[r2SCAN] Na6BrCl5 (C2/m, no. 12): electron density-of-states effective mass = 0.39 m_0, NC (300 K) = 6.2e+18 cm^-3, splitting between the lowest and second-lowest conduction bands = 1.86 eV, effective hole mass = 4.2 m_0, valence band DOS mass = 6.8 m_0, effective density of states in the valence band at 300 K = 4.5e+20 cm^-3